alpha-cristobalite SiO2 (101) surface carrying 4.9 × 10¹⁴ single silanols/cm², band of the O-H stretch of OH bonded to Si (one mode per cell) at the reacting site before the step O-SiMe3* + ZrCl4 → O-ZrCl3* + SiMe3Cl (earlier: SiMe3(NMe2) binds at O-H and loses NMe2 as HNMe2), 1.6 nm² cell by r²SCAN+rVV10 (remark: not checked against measurements) -> infrared intensity I⊥ (per cell, field perpendicular to the surface plane) 31 km/mol